Calculated properties

Crystal	Space group	Case	Functional	Remark	Result
Co diffusion along the Rh(111)/Ti-terminated TiN(111) coincidence interface	-	16:13 surface unit cells, twist angle 13.9°, in-plane strain in TiN of -0.4% and -0.4%	RPBE	the same calculation in r2SCAN missed its lab check; an idealized interface	relative energy of substitutional Co, referenced to the most stable Co state there 0.00 eV; energy of the Co–vacancy pair on the Rh lattice sites above the Co ground-state configuration there 1.35 eV
rutile GeO₂	P4₂/mnm	Fe_Ge, charge 0, spin 1, about D2h symmetry, nucleus: Fe with 6 O at 1.87 to 1.88 Å, part of the defect and with the most spin	HSE06 hybrid DFT	-	site spin magnetisation (Voronoi-cell integration) 1.936 electrons; s-orbital spin population in the atom's PAW sphere 0.010 electrons; Np↑ − Np↓ in the atom's PAW sphere 0.020 electrons; d-projected spin magnetization within the atom's PAW sphere 1.906 electrons
second transition state in the aqueous cleavage of the Si-Si bond of SiF3-SiH3 (a cluster model of silicon) by HF2⁻ with NH4⁺	-	3 further explicit waters, etchant at 1 mol/L, its parts already together, associative path; at this point: Si-F forms and H transfer	B3LYP-D4/C-PCM	-	d(Si–Si) for the bond to the leaving group 2.352 angstrom; imaginary frequency (absolute value) 162 cm-1; incipient Si–F bond length 2.343 angstrom; angle between the forming bond and the leaving-group bond 78 deg
amorphous In-Ga oxide (In:Ga = 1:2)	-	O atom (bonded to 1 In and 2 Ga; 3.44 Å from the defect) at interstitial H (charge +1; as a hydroxyl; nearest metals Ga at 2.3 Å, Ga at 2.7 Å, In at 2.7 Å, Ga at 2.8 Å and Ga at 2.9 Å)	r2SCAN meta-GGA	such values missed their lab check; a learned potential made the glass; includes a lasting rearrangement of the glass	¹⁷O NMR quadrupolar coupling parameter C_Q 4.99 MHz; η (EFG) 0.29
GaN(10-10), with one NH2 on each top Ga and one H on each top N	-	Ga atom (in C2H6Ga; bonded to 2 C, and to 2 N of the surface) of the adsorbed product of the step N-H* + GaMe3 → N-GaMe2* + CH4, coverage 1.01 per nm²	PBEsol ΔSCF on r2SCAN+rVV10 geometries	not checked against measurements; the product may have lower forms	Ga 2p3/2 core-level shift with respect to Ga bound to 3 C in gaseous Ga(CH3)3 -2.27 eV
SiO₂(101) (α-cristobalite, 4.9 single silanols/nm²)	-	band of the O-H stretch of hydrogen-bonded OH bonded to Si (one mode per cell) at the reacting site before the step O-MoOCl3* + H2O → O-MoOCl2(OH)* + HCl (earlier: MoOCl4 binds at O-H and loses Cl as HCl), 1.6 nm² surface cell	rev-vdW-DF2	-	bond length averaged over the stretching bonds 0.979 angstrom
elementary step NH₃* + F* → NH₂* + HF* on HfSi(210) with Si termination (b < c < a setting)	-	-	rev-vdW-DF2	not checked against measurements	ΔEr (each adsorbed species calculated separately) 1.59 eV
otherwise clean GaAs(111)A-2×2	-	reaction C2H5* → C2H5(g) (desorption of a radical) at a surface Ga atom, a neighbouring As bears nothing, 1.66 nm² cell	r2SCAN+rVV10	-	pre-cleavage Ga-C bond length 1.99 angstrom
Pca2₁ Hf₀.₅Zr₀.₅O₂ with 12.5% Y on cation sites, compensated by vacancies on 3.12% of O sites	-	(111) film, +2% biaxial strain, Hf₁₄Zr₁₄Y₄O₆₂ SQS cell, homogeneous polarization switching via Pbcm with O crossing the cation planes	HSE06 on r2SCAN+rVV10 geometries	not checked against measurements; the polar phase is strongly distorted	ferroelectric switching barrier 207.6 meV per formula unit
intermediate of the gas-phase reaction Ru(EtCp)(dmpd) + Si(NH2)4 → Ru(dmpd)(NH2) + Si(NH2)3(cyclo[C(CH2CH3)CHCHCHCH])	-	singlet, with both the old and the new bonds; second reactant: a molecular model of an amino group; surface modeled: silicon nitride; dmpd: 2,4-dimethylpentadienyl	PW6B95-D3(BJ)//ωB97X-D3(BJ)	not checked against measurements	enthalpy relative to the separated reactants at 298 K 168.4 kJ/mol
Ti vacancy in a stack of amorphous HfO2 between TiN(001) electrodes with 5.2 more O per nm²	-	electrode site coordinated to 6 N, 4.3 Å in from interface 1, density per area 8.6×10¹³ cm⁻²	DFT (PBEsol)	one site in one model; only its sign was checked against measurements	electron injection barrier shift (positive = EWF increase) 0.06 eV
4H-SiC	-	nearest-neighbor B_Si–Ge_Si pair, 4H polytype, charge 0, spin 1/2, on the hexagonal site of Si and the hexagonal site of Si, about C1 symmetry, nucleus: C with 3 Si at 1.86 Å, with the most spin	PBEsol on HSE06 geometries	-	isotropic HFCC for ¹³C 55.0 MHz; dipolar ¹³C hyperfine coupling constant T (A∥ = a_iso + 2T) 39.5 MHz; site spin magnetisation (Voronoi-cell integration) 0.440 electrons
β-Si3N4(0001) with 6.0 NH2 and 6.0 NH per nm²	-	reaction N-H* + PO(OMe)3 → N-PO(OMe)2* + MeOH (first ligand exchange), 1.50 nm² cell	transition-state theory on rev-vdW-DF2//r2SCAN+rVV10	r2SCAN+rVV10 missed its lab check on barriers	log10 of the rate constant (s⁻¹) for reaction from the adsorbed state at 100 °C -7.8; log10 of the rate constant (s⁻¹) for reaction from the adsorbed state at 200 °C -3.6; log10 of the rate constant (s⁻¹) for reaction from the adsorbed state at 300 °C -0.9; log10 of the rate constant (s⁻¹) for reaction from the adsorbed state at 400 °C 1.0
AlN(10-10) with all Al on-top sites singly occupied by NH₂ and all N on-top sites by H	-	band of the wag of NH2 bonded to Al (the lower in wavenumber of 2 such; one mode per cell) at the reacting site after the step N-H* + HfCl4 → N-HfCl3* + HCl, 0.9 nm² surface cell	DFT (PBEsol)	the product may have lower forms; less sure, as it couples to atoms that were held	harmonic frequency 615 cm-1
SiGe (F-43m) with Be on 6.25% of the Si sites (1.5×10²¹ cm⁻³)	-	ordered alloy, periodic array of neutral dopants, at the undoped r2SCAN lattice, no spin-orbit coupling	LAK on r2SCAN geometries	not checked against measurements	dopant-induced VB edge shift (host-core reference) 0.315 eV; VBM spectral weight 93 %; Be contribution to the valence band maximum 5.0 %; dopant-induced CB edge shift (host-core reference) 0.182 eV; remaining spectral weight at the bottom of the conduction band 98 %; CBM weight on Be 1.0 %
m-ZrO₂	-	Ta_Zr, charge 0, spin 1/2, about C1 symmetry, nucleus: Zr with 7 O at 2.06 to 2.27 Å, 3.47 Å from the atom with the most spin	r2SCAN on HSE06 geometries	hardly checked against measurements for such a metal; the isotropic part is numerically unsure by about 3 MHz; the isotropic part lacks core polarization; in a test radical the isotropic part was over 25% off the all-electron value	isotropic hyperfine parameter a for zirconium-91 -2.83 MHz
gaseous CF3COMe	-	name: 1,1,1-trifluoroacetone	binary-encounter-Bethe (BEB) theory on G0W0 levels//ωB97X-D3(BJ)	not checked against measurements	electron-impact ionisation rate coefficient for Maxwellian electrons at kT = 2 eV 5.6e-17 m³/s; electron-impact ionisation rate coefficient for Maxwellian electrons at kT = 3 eV 6.9e-16 m³/s; electron-impact ionisation rate coefficient for Maxwellian electrons at kT = 5 eV 6.6e-15 m³/s; electron-impact ionisation rate coefficient for Maxwellian electrons at kT = 10 eV 4.8e-14 m³/s
alpha-Ga₂O₃	R-3c	Fᵢ, q = -1, w/o free-carrier scattering, directional avg.	r2SCAN + T-matrix and Boltzmann transport	this method missed its lab check on dopants that give free carriers; the defect's scattering is probably a little low	lattice contribution to the thermal conductivity at 300 K with 1 × 10¹⁷ defects per cm³ 16.3 W/m-K; κ_lat(300 K) at a defect concentration of 1×10¹⁸ cm⁻³ 16.3 W/m-K; κ_lat(300 K) at a defect concentration of 1×10¹⁹ cm⁻³ 16.2 W/m-K; lattice thermal conductivity κL (300 K, 1e20 defects/cm³) 15.2 W/m-K; phononic thermal conductivity at 300 K with 1 × 10²¹ defects per cubic centimetre 10.8 W/m-K
Ir(111)-(2×2) with 0.25 ML of O in fcc sites	-	intact adsorbed SiH3Cl, coverage 0.98 × 10¹⁴ cm⁻²	r2SCAN on r2SCAN+rVV10 geometries	at best metastable, as a reacted form is lower	work function Φ of the adsorbate/substrate system 4.95 eV
Rh atom inserted into amorphous GeSe	-	q = -1, EF = Eg/2 above the VBM, average of the lowest-energy sites of all cells	DD-PBE0 on r2SCAN geometries	not checked against measurements; a learned potential made the glass; charge or spin leaves the guest in some cells	solution energy with a gas-phase Rh atom as reference -5.91 eV
AsH₃ on the fluorinated anatase TiO₂(101) surface, terminal F 5.2 nm⁻², bridging F 5.2 nm⁻²	-	adsorbed as the whole molecule, 0.86 per square nanometre	HSE06-D3//r2SCAN+rVV10	not checked against measurements	E_ads (negative for stable adsorption) -0.31 eV
gas-phase ligand-exchange reaction IrCl(CO)₃ + SiH₂I₂ → IrI(CO)₃ + SiH₂ClI	-	-	PBE0-D3(BJ)//ωB97X-D3(BJ)	not checked against measurements	ΔrH(298 K) -47.6 kJ/mol
clean nickel (111) surface	-	ordered monolayer of the carboxylic acid C11H5F17O2 (R-COOH → RCOO* + ½ H2, R = 1H,1H,2H,2H-perfluorodecyl), surface density 3.21 molecules per nm², 1 in each cell	r2SCAN+rVV10 on rev-vdW-DF2 geometries	not checked against measurements	ΔE_rxn per molecule (vs uncoated surface + gas, negative if favourable) -1.97 eV; φ (uncoated substrate) 5.02 eV
cubic BAs	F-43m	nearest-neighbor Si_B–Si_B pair, most favourable atomic arrangement for each defect charge	DD-r2SCAN	the pair may not be bound; not checked against measurements	minimum eigenvalue of the elastic dipole tensor P(q = +1), electron chemical potential at the VBM (positive for a defect that expands the host) 19.8 eV; middle principal elastic dipole moment at charge +1, Fermi level at VBM (sign convention: positive expands the crystal) 26.4 eV; P_max(q = +1, EF = E_VBM), largest eigenvalue of the elastic dipole tensor (positive = expansion) 26.8 eV
Mo3Si	Pm-3n	dissolved La, rich limits set by the pure elements or spontaneous vacancies, ignoring other compounds	optB86b-vdW on r2SCAN geometries	the same calculation in r2SCAN missed its lab check	equilibrium activation energy Q for diffusion via Mo vacancies in the Mo-rich limit, measured from its lowest-energy site 3.92 eV; activation energy for Mo-vacancy-mediated diffusion at equilibrium under Si-rich conditions, referenced to the most stable site 3.51 eV
Al₂SbAs	P-4m2	Ge_As, alloy with an ordered atomic arrangement	r2SCAN+rVV10 with HSE06 band edges	this method missed its lab check	most positive thermodynamically stable charge state 0.00 e; lowest charge state that is stable -1 e
(Ga, La)-codoped w-AlN with Ga on 4.17% and La on 4.17% of cation sites	-	fully relaxed, single Al₄₄Ga₂La₂N₄₈ SQS	HSE06 on r2SCAN+rVV10 geometries	this method missed its lab check	theoretical energy band gap (counting any defect levels) 4.64 eV
reaction N2* → 2 N* on Al/Cu-terminated η2-CuAl(001) (axes b < c < a)	-	-	harmonic transition-state theory on r2SCAN+rVV10//rev-vdW-DF2	the same calculation in rev-vdW-DF2 missed its lab check on barriers	log10(kf/s⁻¹) at 200 °C -6.4; log10(kf/s⁻¹) at 300 °C -3.3; log10(kf/s⁻¹) at 400 °C -1.1; log10 of the reverse rate constant in s⁻¹ at 300 °C, per site at unit coverages -9.4; reactive sticking coefficient at 300 °C (log10) -16.4
HF₂⁻ attack on the Si-Si bond of Si(NH₂)₃-SiH₃ in water (cluster model of silicon-rich silicon nitride)	-	3 additional explicit waters, etchant concentration 1 mol/L, associative mechanism, alternative to the lowest-energy path located	LC-ωPBE-D3(BJ)/SMD//B3LYP-D4	this method missed its lab check	Gibbs free energy of activation ΔG‡ at 25 °C for the greatest climb from the reactants or any previously reached minimum 73.7 kJ/mol
gaseous SeMe(NHtBu)	-	name: (tert-butylamido)(methyl)selenium	r2SCAN-D4//ωB97X-D3(BJ)	not checked against measurements	vertical ionization energy 8.01 eV
ZnInGaO₄	R3m	W_In, ordered model, q = +2, 1 unpaired electron(s), no phonon–free-carrier scattering, 1×10²⁰ cm⁻³ defects, direction-averaged	PBEsol (partly with r2SCAN force constants) + T-matrix and Boltzmann transport	the same calculation in r2SCAN missed its lab check on dopants that give free carriers; the defect's scattering is probably a little low; leaves out scattering by the defect's spin or reorientation; the change in the bonds probably reaches beyond the atoms calculated; the real, disordered material conducts heat much less well; sensitive to a small gap between the defect's levels	phonon heat conductivity at a temperature of 200 K 25.9 W/m-K; phonon heat conductivity at a temperature of 400 K 12.5 W/m-K; phonon heat conductivity at a temperature of 600 K 8.43 W/m-K
the gas-phase oxidative addition Ru(Me-amd)2(CO) + SiH2Cl2 → Ru(Me-amd)2(SiH2Cl)Cl(CO)	-	Me-amd: N,N'-dimethylacetamidinate	ωB97M-V//ωB97X-D3(BJ)	-	Eckart κ(T) for the highest transition state at T = 100 °C 1; Eckart κ(T) for the highest transition state at T = 200 °C 1; Eckart κ(T) for the highest transition state at T = 300 °C 1; Eckart κ(T) for the highest transition state at T = 400 °C 1